the aqueous cleavage of the Nb-O bond of NbO(OH)2-ONbO(OH)2 (a cluster model of Nb2O5) by HF, 3 further explicit waters, etchant at 1 mol/L, a path on which the metal first binds the new group
functional: ωB97M-V/SMD//B3LYP-D4
remark: this method missed its lab check; a lower path may exist; the metal has fewer neighbors than in many solids, so may react far more easily than its film; the metal may hold too few waters; ωB97M-V's barriers on metals are below measured ones; forms with a further bridge, which can be much lower, were left out
gas-phase electronic part of the Gibbs energy barrier at 25 °C: 59.2 kJ/mol
continuum solvation part of the Gibbs energy barrier at 25 °C: 24.7 kJ/mol
zero-point part of the Gibbs energy barrier at 25 °C: -9.2 kJ/mol
thermal enthalpy part of the Gibbs energy barrier at 25 °C: -0.3 kJ/mol
entropic (-TΔS) part of the Gibbs energy barrier at 25 °C: 0.1 kJ/mol

HF* + * → F* + H* on Cu(111), with * a surface site
functional: harmonic transition-state theory on optB88-vdW//rev-vdW-DF2
remark: the same calculation in rev-vdW-DF2 missed its lab check on barriers
log10 of the forward rate constant in s⁻¹ (200 °C): 3.9
log10 of the forward rate constant in s⁻¹ (300 °C): 5.3
log10 of the forward rate constant in s⁻¹ (400 °C): 6.2
log10 of the backward rate constant in s⁻¹ (300 °C, per site at unit coverages): 4.7
log10 of the reaction probability per collision from the gas (300 °C): -6.7

amorphous In-Ga-Zn oxide (In:Ga:Zn = 1:2:1), O atom (neighbours Ga at 1.81 Å (which has 4 O), Ga at 1.92 Å (5 O), In at 2.19 Å (6 O); 1.67 Å from the defect) at an O vacancy (charge +2; the missing O was bonded to 3 Ga; nearest metals Ga at 2.0 Å, Ga at 2.1 Å, Ga at 2.2 Å, Zn at 2.7 Å and Zn at 3.1 Å), 1 eV broadening, energy scale calibrated to ZnO's measured peak
functional: r²SCAN with a full core hole
remark: not checked against measurements; a learned potential made the glass
peak cross-section of the O K-edge absorption (1st of 3 peaks): 1.39 Mb
peak cross-section of the O K-edge absorption (2nd of 3 peaks): 0.64 Mb
peak cross-section of the O K-edge absorption (3rd of 3 peaks): 0.52 Mb

wurtzite GaN alloyed with Li and Nb at 4.17% and 4.17% of the cation sites, respectively, zero external stress, random alloy modelled by one Ga44Li2Nb2N48 SQS, no domain walls
functional: PBEsol
remark: the same calculation in r2SCAN+rVV10 missed its lab check
piezoelectric constant d33: 3.4 pm/V
piezoelectric constant d31: -1.6 pm/V
piezoelectric constant d15: -3.2 pm/V
piezoelectric constant d33,f of a clamped film (along c): 2.50 pm/V

low-density amorphous InGaZnO4 (5.24 g/cm³), O atom (neighbours Zn at 1.92 Å (which has 4 O), Zn at 2.11 Å (5 O), In at 2.12 Å (6 O), In at 2.16 Å (6 O)), defect-free, melt-quenched sample 2, broadened by 1 eV, energy scale aligned to the experimental peak of ZnO
functional: LAK with a full core hole on r²SCAN geometries
remark: not checked against measurements; a learned potential made the glass
peak cross-section of the O K-edge absorption (1st of 4 peaks): 1.10 Mb
peak cross-section of the O K-edge absorption (2nd of 4 peaks): 0.76 Mb
peak cross-section of the O K-edge absorption (3rd of 4 peaks): 0.58 Mb
peak cross-section of the O K-edge absorption (4th of 4 peaks): 0.36 Mb

Co(tmeda) adsorbed on Si-terminated CoSi2(111) precovered with 2.7 Co per nm², 1.12 nm² cell, tmeda: tetramethylethylenediamine
functional: rev-vdW-DF2
net Bader charge on the adsorbate: 0.04 e
work function change on adsorption: -1.66 eV
highest harmonic wavenumber of the adsorbate: 3048 cm-1

atomic Br on Mo(111)
functional: optB88-vdW//rev-vdW-DF2
remark: the same calculation in rev-vdW-DF2 missed its lab check on binding energies
harmonic free energy of adsorption at 10 Pa (200 °C): -3.10 eV
harmonic free energy of adsorption at 10 Pa (300 °C): -2.90 eV
harmonic free energy of adsorption at 10 Pa (400 °C): -2.70 eV

the gas-phase reaction Ni(MeCp)2 + NH3 → Ni(MeCp)(NH2) + MeCpH
functional: PBE0-D3(BJ)
magnitude of the transition state's imaginary frequency: 424 cm-1
N-H distance in the transition state (breaking bond): 1.650 Å
Ni-C distance in the transition state (breaking bond): 3.316 Å
C-H distance in the transition state (forming bond): 1.204 Å
Ni-N distance in the transition state (forming bond): 1.906 Å

SiF4 on Cl-terminated Si0.5Ge0.5(100)-(2×1), with one Cl per dimer atom, molecular adsorption, coverage 0.82 nm⁻²
functional: ωB97M-V//r²SCAN+rVV10
remark: not checked against measurements; one random arrangement of the alloy
adsorption energy (negative if bound): -0.18 eV

4H-SiC [P63mc, #186], aluminum replacing carbon, polytype 4H, C h-site, defect charge +1, spin 2S = 2, no carrier-phonon scattering, N_def = 1×10²⁰ cm⁻³
functional: HSE06 (partly with r²SCAN force constants) + T-matrix and Boltzmann transport
remark: the same calculation in r2SCAN missed its lab check on dopants that give free carriers; the defect's scattering is probably a little low; leaves out scattering by the defect's spin or reorientation; from a small supercell, whose images affect the defect strongly
lattice thermal conductivity at 300 K (perpendicular to c): 174 W/(m K)
lattice thermal conductivity at 300 K (along c): 160 W/(m K)

amorphous In-Ga-Zn oxide (In:Ga:Zn = 4:1:1), In atom (bonded to 6 O at 2.06 to 2.47 Å), defect-free, quenched sample 4
functional: r²SCAN with semicore states
remark: such values missed their lab check, which had only other elements; a learned potential made the glass
quadrupole coupling C_Q of ¹¹⁵In: 217 MHz

Mg-doped, O-deficient tetragonal ZrO2 (P42/nmc) with Mg on 9.38% of cation sites and compensating vacancies on 4.69% of O sites, unstressed, disorder represented by a single Zr29Mg3O61 quasirandom cell
functional: PBEsol
remark: not checked against measurements
mean optical permittivity: 5.34

reaction Ti(cyclo[CCHCHCHCH])* → Ti* + cyclo[CCHCHCHCH]* on Al-terminated γ-TiAl(110)
functional: harmonic transition-state theory on RPBE//rev-vdW-DF2
log10 of the forward rate constant in s⁻¹ (200 °C): -9.9
log10 of the forward rate constant in s⁻¹ (300 °C): -5.9
log10 of the forward rate constant in s⁻¹ (400 °C): -3.1
log10 of the backward rate constant in s⁻¹ (300 °C, per site at unit coverages): 12.2

O loss from MoO2* to give MoO* and O* on the Si-terminated (10-11) facet of hexagonal-phase MoSi2
functional: harmonic transition-state theory on RPBE//rev-vdW-DF2
log10 of the forward rate constant in s⁻¹ (200 °C): 3.1
log10 of the forward rate constant in s⁻¹ (300 °C): 4.8
log10 of the forward rate constant in s⁻¹ (400 °C): 6.0
log10 of the backward rate constant in s⁻¹ (300 °C, per site at unit coverages): 7.0

β-Si3N4 [P63/m], interstitial C, net spin 1 μB at charge +3 and 0 μB at charge +2, in a metastable form at charge +2
functional: HISS
remark: such values missed their lab check
emission width at 0 K (electron capture at charge +3): 0.77 eV

amorphous indium-gallium oxide (3:1 In:Ga), O atom (bonded to 2 In and 1 Ga; 3.73 Å from the defect) at an O vacancy holding one H (charge +1; as H on metal; the missing O was bonded to 1 In and 2 Ga; nearest metals Ga at 2.1 Å, In at 2.3 Å, Ga at 2.7 Å, Ga at 3.3 Å and In at 3.5 Å)
functional: LAK on r²SCAN geometries
remark: such values missed their lab check; a learned potential made the glass
quadrupole coupling C_Q of ¹⁷O: 4.23 MHz

zinc-blende AlAs [F-43m], Zr on Al's site, charge +1, no free-carrier scattering, 1e20 defects/cm³
functional: r²SCAN + T-matrix and Boltzmann transport
remark: this method missed its lab check on dopants that give free carriers; the defect's scattering is probably a little low
mean phonon-defect scattering rate from the force-constant change alone (0.5 THz): 0.042 ns⁻¹
mean phonon-defect scattering rate from the force-constant change alone (1 THz): 0.78 ns⁻¹
mean phonon-defect scattering rate from the force-constant change alone (1.5 THz): 5.3 ns⁻¹
mean phonon-defect scattering rate from the force-constant change alone (2 THz): 31 ns⁻¹
mean phonon-defect scattering rate from the force-constant change alone (3 THz): 70 ns⁻¹
mean phonon-defect scattering rate from the force-constant change alone (4 THz): 45 ns⁻¹

intermediate in the gas-phase ligand metathesis CuCl + AlH(CH3)2 → CuH + Al(CH3)2Cl, singlet, with both the reactant and the product bonds
functional: r²SCAN-D4//ωB97X-D3(BJ)
remark: not checked against measurements
enthalpy at 298 K relative to the separated reactants: -201.8 kJ/mol

the aqueous cleavage of the Si-O bond of Si(OSiH3)2F-OSiH3 (a cluster model of SiO2) by F⁻, 3 further explicit waters, etchant at 1 mol/L, associative path
functional: DLPNO-CCSD(T)/CBS//B3LYP-D4 plus ωB97M-V/SMD solvation
remark: this method missed its lab check; the change with temperature is unreliable
log10 of the Eyring rate per bond in s⁻¹ (80 °C, 1 mol/L of etchant): -4.2

hydroxylated wurtzite ZnO(0001) surface at a bridging OH coverage of 5.6 nm⁻², band of the O-H stretch of OH bonded to three Zn (6 modes per cell), A_cell = 1.1 nm²
functional: rev-vdW-DF2
remark: not checked against measurements; the slab has an unscreened polarization field
infrared intensity (per cell, field normal to the surface): 5.0 km/mol

Hf3Ni4Ge4 [Immm, #71], structure optimized with r2SCAN, axes chosen so that c > b > a
functional: r²SCAN + SOC
ballistic conductance per area (across the (001) plane): 0.134 ×10¹⁵ S/m²
ballistic conductance per area (across the (100) plane): 0.235 ×10¹⁵ S/m²
ballistic conductance per area (across the (010) plane): 0.184 ×10¹⁵ S/m²
ballistic conductance per area (across the (110) plane): 0.226 ×10¹⁵ S/m²
ballistic conductance per area (across the (101) plane): 0.233 ×10¹⁵ S/m²
ballistic conductance per area (across the (011) plane): 0.186 ×10¹⁵ S/m²

isolated neutral O–Si diatomic system, lowest-lying state found, measured from the free-atom dissociation limit
functional: scalar-relativistic ωB97M-V
remark: not checked against measurements
interaction energy (0.1 Å apart): 8487.4 eV
interaction energy (0.125 Å apart): 5961.2 eV
interaction energy (0.15 Å apart): 4409.8 eV
interaction energy (0.2 Å apart): 2665.3 eV
interaction energy (0.25 Å apart): 1721.7 eV
interaction energy (0.3 Å apart): 1148.5 eV

the reaction BHCl2* → BCl2* + H* on Rh(111)
functional: optB88-vdW//rev-vdW-DF2
remark: the same calculation in rev-vdW-DF2 missed its lab check
activation barrier from the adsorbed reactant: 0.06 eV
energy of the transition state relative to the gas-phase reactant: -1.56 eV

Ba⁺ + OH + 2e⁻ product channel in the electron ionization of gas-phase Ba(OH)
functional: B2GP-PLYP-D3(BJ)//ωB97X-D3(BJ)
remark: not checked against measurements
thermochemical threshold energy at 0 K: 9.60 eV

reaction Ti(CH3)Cl3(g) + 9/2 [Al(CH3)2Cl]2(g) → Al3Ti(s) + 6 Al(CH3)Cl2(g) + 13 CH3(g)
functional: optB88-vdW//rev-vdW-DF2
remark: this method missed its lab check, putting depositions too far uphill
electronic reaction energy: 28.86 eV
reaction free energy with each gas at 1 bar (200 °C): 17.90 eV
reaction free energy with each gas at 1 bar (300 °C): 15.92 eV
reaction free energy with each gas at 1 bar (400 °C): 13.96 eV

rhombohedral Bi2Te3, carbon replacing tellurium, occupying the 6c position, with site-to-neighbor distances to 3 Bi and 2 Te averaging 3.36 Å
functional: r²SCAN+rVV10 with HSE06 band edges
remark: this method missed its lab check on levels
zero phonon line (hole capture at charge -2): 0.42 eV
relaxation energy (hole capture at charge -2): 0.26 eV
mean phonon energy (hole capture at charge -2): 15 meV
lower bound on the Huang Rhys factor (hole capture at charge -2): 18.0
classical barrier to nonradiative capture (hole capture at charge -2): 0.03 eV

wurtzite BeO with Zn on 16.7% of the cation sites, stress-free, one quasi-random Be40Zn8O48 cell
functional: r²SCAN+rVV10
mean Born effective charge of Be (perpendicular to c): 1.85 e
mean Born effective charge of Be (along c): 1.90 e
mean Born effective charge of Zn (perpendicular to c): 1.90 e
mean Born effective charge of Zn (along c): 2.03 e
mean Born effective charge of O (perpendicular to c): -1.86 e
mean Born effective charge of O (along c): -1.92 e

Ti(CH3CH(CH3)O)(NH)* + H* → Ti(NH)* + CH3CH(CH3)OH* on the N/Ti-terminated TiN(100) surface
functional: rev-vdW-DF2
remark: this method puts whole depositions too far uphill
reaction energy (each species adsorbed separately): 1.83 eV

magnesium and titanium co-doped zinc blende GaN, 12.5 at.% Mg and 12.5 at.% Ti on the cation sublattice, unstressed, disorder represented by a single Ga36Mg6Ti6N48 quasirandom cell
functional: r²SCAN+rVV10
effective coordination number of Ga: 4.0
mean bond length of Ga: 1.948 Å
effective coordination number of Ti: 3.9
mean bond length of Ti: 1.920 Å
effective coordination number of Mg: 4.0
mean bond length of Mg: 2.047 Å

gaseous RuO2I2⁻, doublet, anion of: diiododioxoruthenium
functional: PBE0-D3(BJ)//ωB97X-D3(BJ)
electronic energy of the quartet relative to the doublet: 0.19 eV

quartz (SiO2) [P3221, #154], arsenic-fluorine pair (As_Si–F_O), charge -1, spin 1/2, about C1 symmetry, nucleus: O with 1 Si at 1.58 Å and 1 As at 2.04 Å, 2.04 Å from the atom with the most spin
functional: HSE06
remark: this charge is never the stable one
isotropic ¹⁷O hyperfine coupling a: -33.1 MHz
axial ¹⁷O hyperfine coupling b (A∥ = a + 2b): -10.7 MHz
net spin on the atom (in its Voronoi cell): 0.070 electrons
net s spin on the atom (in its PAW sphere): 0.004 electrons
net p spin on the atom (in its PAW sphere): 0.046 electrons

the aqueous cleavage of the Si-C bond of Si(OSiH3)3-CH3 (a cluster model of a low-k organosilicate) by water (helped by ethylenediamine), 3 further explicit waters, etchant at 1 mol/L, associative path
functional: ωB97M-V/C-PCM//B3LYP-D4
remark: this method missed its lab check; the change with temperature is unreliable
log10 of the Eyring rate per bond in s⁻¹ (80 °C, 1 mol/L of etchant): -12.1